At the PBEsol level, tetragonal Hf3VO8 (space group #115) (remark: doubtful) shows a ⟨d⟩ from the V site to its 4 NNs of 1.991 Å.